Simulation summary

1. CsLiZnO2 (I-4m2, #119): DFT (LDA) Voigt–Reuss–Hill shear modulus 35.51 GPa, isotropic Young's modulus in the Voigt–Reuss–Hill (VRH) scheme 90.80 GPa, C11 163.7 GPa, C12 26.39 GPa, C13 35.28 GPa
2. Cu6InAl (P-6m2): DFT-HSE06 (remark: doubtful: it includes the strain energy of another functional's geometry) enthalpy of formation -0.09 eV per atom
3. PdAuCuSn2 (P3m1, #156): DFT-PBEsol (remark: without LO-TO splitting) top zone-centre optical mode 198 cm-1
4. GeZrSnO6 (Cm): BEEF-vdW reciprocal of the direction-averaged inverse hole effective mass 3.991 mₑ
5. Cd2SnS2Se (P3m1): DFT-PBEsol lowest Γ-point phonon frequency excluding acoustic modes (imaginary reported as negative) 67.16 cm-1
6. ordered In0.2Al0.8Sb0.2As0.8 (Imm2, #44), under an applied pressure of 6 GPa: DFT-r2SCAN (remark: doubtful) average high-frequency dielectric constant 9.046, static refractive index n(0) averaged over directions 3.008
7. Mg2Zn2S3Te (Amm2): PBE0+SOC elastic-constant Debye temperature TD 299.1 K
8. B7NP6 (I-4m2, #119): DFT (LDA) electron effective mass 0.34 mₑ
9. SrLaAsS (R3m): MACE-MPA-0 (machine-learned potential) K0 53 GPa
10. CuAlSSe (I212121, #24): DFT-PBEsol (remark: without LO-TO splitting) top zone-centre optical mode 411 cm-1
11. Ti (P6/mmm, #191), +0.75% strain applied along the [0001] axis: DFT-PBEsol lowest Γ-point phonon frequency excluding acoustic modes (imaginary reported as negative) 134.2 cm-1
12. CdS (R3m), +1.5% biaxial strain in the (0001) plane: MACE-MPA-0 (machine-learned potential) elastic strain energy 3.156 meV/atom, average in-plane stress (σxx + σyy)/2 (tensile > 0) 1.267 GPa
13. YZrSnC (P-3m1, #164): DFT-HSE06 lowest Γ-point phonon frequency excluding acoustic modes (imaginary reported as negative) 58.40 cm-1
14. RePd2 (Cmcm, #63): HISS volume 14.3 Å³/atom
15. ordered Ga0.75Al0.25P (I-42m, #121): DFT-r2SCAN maximum phonon frequency at Γ (simulation cell) 444.7 cm-1
16. Hf4CO3 (Pm-3m, #221): MS0 average DOS within approximately ±0.2 eV of the Fermi level 0.418 states/eV per atom
17. ZrSnO4 (I41md, #109): evGW0@r2SCAN calculated smallest direct gap 4.351 eV
18. Ti2InZn (P4/mmm, #123): PET-OMat-S (machine-learned potential) volume 17.4 Å³/atom
19. Ti2NiGa (P4/mmm), on the lattice of Sc2NiGa: DFT-r2SCAN calculated E_gap 0.00 eV
20. BaFeTeO6 (P312, #149): TASK net magnetization 0.44 Bohr magnetons per atom
21. PtPdCo4 (F-43m, #216): PET-OMat-S (machine-learned potential) Poisson's ratio (Voigt–Reuss–Hill average) 0.315, polycrystalline longitudinal sound velocity 4.728 km s⁻¹, vt (polycrystal) 2.456 km s⁻¹, elastic-constant Debye temperature TD 352.1 K
22. SrMgS2O8 (R-3, #148), biaxial ε∥ = -1.5%, (0001) plane: DFT-HSE06 volume 11.8 Å³/atom
23. Fr3AtI2Br3Cl3 (Cm, #8): r2SCAN+D3(BJ)-ATM (remark: doubtful) reciprocal of the direction-averaged inverse hole effective mass 1.551 mₑ
24. CNH6F (R3m, #160): vdW-DF3-opt1 (remark: without LO-TO splitting) top zone-centre optical mode 3057 cm-1